Task: estimate the r²SCAN result for Ti₃Pd₂Zn (P4mm).
Answer: (ρλ)_avg over directions 14.62 10⁻¹⁶ Ω m², bulk resistivity × MFP, basal plane 12.59 10⁻¹⁶ Ω m² and c-axis resistivity–mean free path product 21.57 10⁻¹⁶ Ω m²

Q: What does PBEsol give for Hf2ZrPt (P4/mmm)?
A: The (ρλ)_avg over directions is 11.91 10⁻¹⁶ Ω m², the bulk resistivity × MFP, basal plane is 10.69 10⁻¹⁶ Ω m², the c-axis resistivity–mean free path product is 15.44 10⁻¹⁶ Ω m², the ν_VRH is 0.309, the aggregate compressional wave velocity V_P is 4.003 km/s and the transverse acoustic velocity v_T in polycrystalline form is 2.103 km/s.